First-principles data

Task: estimate the r2SCAN+rVV10 result for Ba7AgSb2O2 [I4/mmm].
Answer: rigidity modulus 19.1 GPa, E 49.0 GPa, negative ratio of transverse to axial strain 0.28, ρ 5.44 g/cc, bulk modulus B 36.7 GPa and universal anisotropy 0.06

Q: What does r2SCAN meta-GGA give for SrPd₂Ga₃ [Cmcm]?
A: The EFG Vzz (Sr) is -3.86 ×10²¹ V/m², the electric field gradient asymmetry η at the strontium nucleus is 0.28, the magnitude of the Sr quadrupole coupling constant is 28.4 MHz, the frequency of the uppermost Sr NQR line is 4.71 MHz, the EFG Vzz (Pd) is -4.20 ×10²¹ V/m² and the electric field gradient asymmetry η at the palladium nucleus is 0.76.

Q: What does r2SCAN meta-GGA give for γ-Nb₄N₃?
A: The imaginary part of the interband dielectric function at 0.5 eV is 24, the imaginary part of the interband dielectric function at 0.75 eV is 34, the imaginary part of the interband dielectric function at 1 eV is 28, the imaginary part of the interband dielectric function at 1.25 eV is 32, the imaginary part of the interband dielectric function at 1.5 eV is 40 and the imaginary part of the interband dielectric function at 2 eV is 28.

Q: What does r2SCAN meta-GGA give for CaAg2SiF8 [P2/m]?
A: The electron effective mass along c is 0.62 mₑ, the electron m* (∥ b) is 0.63 mₑ and the effective electron mass along a* is 0.72 mₑ.

Task: estimate the r2SCAN meta-GGA result for Ba₂Pt₆SnP [C2/m].
Answer: imaginary part of the interband dielectric function at 0.5 eV 35, imaginary part of the interband dielectric function at 0.75 eV 31, imaginary part of the interband dielectric function at 1 eV 27, imaginary part of the interband dielectric function at 1.25 eV 21, imaginary part of the interband dielectric function at 1.5 eV 19 and imaginary part of the interband dielectric function at 2 eV 19

Task: estimate the r2SCAN+rVV10 result for Rb₂CeTbSe₄ [P2/m].
Answer: electron band mass 1.70 mₑ

Task: estimate the r2SCAN meta-GGA result for Na2CeTiSe4 [P2/m].
Answer: electron band mass 2.00 mₑ

Task: estimate the r2SCAN+rVV10 shifted to the HSE06 gap result for C₁₂OBr₁₀ [P1̄].
Answer: refractive index for 589 nm light polarised at an angle of 37° to the a-axis 1.88, principal refractive index at 589 nm (37° from b) 1.98 and 589 nm refractive index for polarization 62° off the c-axis 2.16